First-principles data

osbornite (titanium nitride), (110) facet, 6.0 Å film by DFT-LDA → near-Fermi-level density of states (DOS, window half-width ≈ 0.2 eV) 0.506 states/eV per atom
willemite-II Si3N4 (space group I-43d), neutral Si vacancy, 28-atom cell, N-rich by TPSS (remark: doubtful: it includes the strain energy of another functional's geometry) → formation energy 7.65 eV
CdS (space group P63/mmc), (10-10) surface, 9.9 Å film by HSE06@PBE → computed energy gap 1.35 eV [observed: bulk CdS (P63mc): band gap 2.4 eV (295 K)]
rhombohedral NiSnBr6 (space group R3), 2D sheet, 1 layer by HSEsol → computed energy gap 2.77 eV
orthorhombic HfZrAu3In3 (space group Fmm2) by GGA-PBE → computed energy gap 0.00 eV
trigonal ZrTi2N3 (space group P-3m1) by GGA-PBEsol → near-Fermi-level density of states (DOS, window half-width ≈ 0.4 eV) 0.386 states/eV per atom
HfSe (space group P-6m2), (11-20) surface, 3.5 Å film by r2SCAN meta-GGA → surface formation energy 1.24 J m⁻²
rhombohedral ScTiCN (11-20) surface (space group R3m), 9.4 Å film by GGA-PBE → average nearest-neighbor distance 2.047 angstrom, height difference between the highest and lowest nuclei in the film 7.842 angstrom, shortest nearest-neighbor distance 1.973 angstrom
ScPdSb, (110)-cut slab, about 9 Å thick (on the ordered crystal's own axes) by GGA-PBE → electron affinity (EA) 3.72 eV
sphalerite zinc selenide (110) surface, 8.0 Å film by PET-OMAD-S (machine-learned potential) → surface formation energy 0.39 J m⁻² [observed: surface energy 0.6 J/m² ((110) face, fracture energy, fracture experiments)]
beta-lithium arsenate by GGA-PBE → average volume per atom 10.8 Å3/atom
CaF2-type cobalt disilicide (111) surface, 18.6 Å film by GGA-PBE → DOS at E_F 0.504 states/eV per atom
orthorhombic TaV (100) surface (space group Cmmm), 4.8 Å film by DFT-LDA → near-Fermi-level density of states (DOS, window half-width ≈ 0.2 eV) 1.010 states/eV per atom
monoclinic In3Ga3P2Sb4 (space group P2) by GGA-PBE → a-axis lattice constant 6.200 angstrom, lattice parameter b 6.279 angstrom, cell parameter along the c axis 9.709 angstrom
monoclinic SnPtS3Se (space group Pm), Ti_Sn center, 1 in 4 by SevenNet-l3i5+D3(BJ) (machine-learned potential) → energy of substitution -2.47 eV
tetragonal InGaAl2N4 (space group P-42m), neutral N_i center, 64-atom cell, from the pure elements by PET-OMat-S+D3(BJ) (machine-learned potential) → formation energy 3.58 eV
Mg2TiGeO6 (space group R3), neutral Mg vacancy (site 2 of 2), 40-atom cell by DFT-LDA → total spin moment per cell 2 Bohr magnetons, maximum site-projected spin moment 0.381 Bohr magnetons
rhombohedral magnesium hafnate (MgHfO3) (space group R3c), neutral V_Hf center, 40-atom cell by GGA-PBEsol → average outward displacement of the defect's nearest neighbors 0.244 angstrom, greatest distance moved by any host atom 0.355 angstrom
cubic LiRuGa2 (110) surface (space group Fm-3m), 10.7 Å film by r2SCAN meta-GGA → computed energy gap 0.00 eV
trigonal TiTaAlC (10-10) surface (space group P-3m1), 8.0 Å film by GGA-PBE → work function Φ 4.04 eV
monoclinic In6Se5S (space group Cm), 2D sheet, 1 layer by HSE06@PBE (remark: doubtful) → electron affinity (EA) 4.17 eV
hexagonal NbWMo2Se8 (space group P-6m2), neutral V_Se center (site 3 of 4), 36-atom cell by r²SCAN+rVV10 → average outward displacement of the defect's nearest neighbors 0.018 angstrom, greatest distance moved by any host atom 0.088 angstrom
Bi2Se2Te, neutral V_Te center in a sheet, 35-atom cell by GGA-PBEsol → ionization potential 5.23 eV
1T-NbSe2 (space group P-3m1) by r2SCAN meta-GGA → near-Fermi-level density of states (DOS, window half-width ≈ 0.2 eV) 0.522 states/eV per atom, mean carrier speed at the Fermi energy 5.266 10⁵ m/s